DFT results

Q: What does PBEsol give for Ba2N2Cl (space group C2/c)?
A: The formation energy from the elements is -1.35 eV/atom.